Simulation summary

Ta2Ti2Cu3 (space group P3m1) was studied in EAM (force field), where its bulk modulus equals 120 GPa.

Sc3Ti3FeBi2 (space group P-62m) was studied in WC (remark: doubtful), where its formation energy equals -0.42 eV/atom.